Simulation summary

Compound, Theory, Result
Cu2ZnSiTe4(110)/CaZrO3(001) interface, r2SCAN+rVV10 with HSE06 band edges, valence-band edge of Cu2ZnSiTe4 above that of CaZrO3 2.70 eV; conduction-band edge of Cu2ZnSiTe4 above that of CaZrO3 -2.05 eV
InGaAs2(001) [zincblende (100)]/ZnSiAs2(101) interface, r2SCAN+rVV10 with HSE06 band edges, valence-band edge of InGaAs2 above that of ZnSiAs2 0.133 eV; conduction-band edge of InGaAs2 above that of ZnSiAs2 -1.00 eV
BaZnF4(010)/IrP3(110) interface, r2SCAN+rVV10 with HSE06 band edges, valence-band edge of BaZnF4 above that of IrP3 -5.61 eV; conduction-band edge of BaZnF4 above that of IrP3 0.858 eV
Si2N2O(110)/SnO2(100) interface, r2SCAN+rVV10 with HSE06 band edges, valence-band edge of Si2N2O above that of SnO2 0.956 eV; conduction-band edge of Si2N2O above that of SnO2 4.75 eV
Ca2Sn(100)/ZnO(10-10) interface, r2SCAN+rVV10 with HSE06 band edges, valence-band edge of Ca2Sn above that of ZnO 2.82 eV; conduction-band edge of Ca2Sn above that of ZnO 0.676 eV
CuGaO2(01-12)/InGaAs2(001) [zincblende (100)] interface, r2SCAN+rVV10 with HSE06 band edges, valence-band edge of CuGaO2 above that of InGaAs2 -1.48 eV; conduction-band edge of CuGaO2 above that of InGaAs2 0.403 eV
P3121 Te(10-10) on I4/mcm TlInSe2(110), r2SCAN+rVV10 with HSE06 band edges, valence-band edge of Te above that of TlInSe2 0.00862 eV; conduction-band edge of Te above that of TlInSe2 -0.528 eV
Na2S5(110)/CuInSe2(110) interface, r2SCAN+rVV10 with HSE06 band edges, valence-band edge of Na2S5 above that of CuInSe2 -0.868 eV; conduction-band edge of Na2S5 above that of CuInSe2 1.17 eV
Mg2PN3(100)/LaGaO3(110) interface, r2SCAN+rVV10 with HSE06 band edges, valence-band edge of Mg2PN3 above that of LaGaO3 2.81 eV; conduction-band edge of Mg2PN3 above that of LaGaO3 2.45 eV
MoSe2(0001)/rhombohedral Ga2O3(0001) interface, r2SCAN+rVV10 with HSE06 band edges, valence-band edge of MoSe2 above that of Ga2O3 1.84 eV; conduction-band edge of MoSe2 above that of Ga2O3 -1.39 eV
"Fm-3m SrS(100) on F-43m CdS(100), fit 2", r2SCAN+rVV10 with HSE06 band edges, valence-band edge of SrS above that of CdS -0.0754 eV; conduction-band edge of SrS above that of CdS 1.23 eV
MgAl2C2(10-11)/ZnO(10-10) interface, r2SCAN+rVV10 with HSE06 band edges, valence-band edge of MgAl2C2 above that of ZnO 1.94 eV; conduction-band edge of MgAl2C2 above that of ZnO 1.94 eV
GeAsSe(001)/MgBr2(0001) interface, r2SCAN+rVV10 with HSE06 band edges, valence-band edge of GeAsSe above that of MgBr2 1.94 eV; conduction-band edge of GeAsSe above that of MgBr2 -1.24 eV
"Ba2ZnAs2(010)/Ca3SnO(110) interface, fit 2", r2SCAN+rVV10 with HSE06 band edges, valence-band edge of Ba2ZnAs2 above that of Ca3SnO -1.51 eV; conduction-band edge of Ba2ZnAs2 above that of Ca3SnO -0.638 eV
"BaMg2As2(0001)/KF(100) interface, fit 2", r2SCAN+rVV10 with HSE06 band edges, valence-band edge of BaMg2As2 above that of KF 6.86 eV; conduction-band edge of BaMg2As2 above that of KF 0.0299 eV
F-43m GaP(110) on P212121 BaGeO3(001), r2SCAN+rVV10 with HSE06 band edges, valence-band edge of GaP above that of BaGeO3 3.32 eV; conduction-band edge of GaP above that of BaGeO3 0.0295 eV
ScVO4(110)/ZnO(11-20) interface, r2SCAN+rVV10 with HSE06 band edges, valence-band edge of ScVO4 above that of ZnO -1.55 eV; conduction-band edge of ScVO4 above that of ZnO 0.0675 eV
VS4(11-1)/CdTe(111)B interface, r2SCAN+rVV10 with HSE06 band edges, valence-band edge of VS4 above that of CdTe -0.490 eV; conduction-band edge of VS4 above that of CdTe -0.222 eV
Ca2SiO4(010)/Nb2O5(100) interface, r2SCAN+rVV10 with HSE06 band edges, valence-band edge of Ca2SiO4 above that of Nb2O5 0.616 eV; conduction-band edge of Ca2SiO4 above that of Nb2O5 2.44 eV
"R-3 Ba2BiSbO6(10-14) on P63/mmc WSe2(0001), fit 2", r2SCAN+rVV10 with HSE06 band edges, valence-band edge of Ba2BiSbO6 above that of WSe2 -0.608 eV; conduction-band edge of Ba2BiSbO6 above that of WSe2 0.678 eV
I4/mcm TlInTe2(100) on P-3m1 CaCd2P2(0001), r2SCAN+rVV10 with HSE06 band edges, valence-band edge of TlInTe2 above that of CaCd2P2 -0.875 eV; conduction-band edge of TlInTe2 above that of CaCd2P2 -1.58 eV
"CaNb2O6(100)/AlGaAs2(100) [zincblende (110)] interface, fit 2", r2SCAN+rVV10 with HSE06 band edges, valence-band edge of CaNb2O6 above that of AlGaAs2 -1.82 eV; conduction-band edge of CaNb2O6 above that of AlGaAs2 1.71 eV
"SrF2(110)/InGaP2(100) [zincblende (110)] interface, fit 3", r2SCAN+rVV10 with HSE06 band edges, valence-band edge of SrF2 above that of InGaP2 -4.65 eV; conduction-band edge of SrF2 above that of InGaP2 2.64 eV
ZrS2(0001)/HfS2(0001) interface, r2SCAN+rVV10 with HSE06 band edges, valence-band edge of ZrS2 above that of HfS2 0.0550 eV; conduction-band edge of ZrS2 above that of HfS2 -0.120 eV